r2SCAN+rVV10 gives Tl2Se3 [R-3m] an incompressibility of 46 GPa.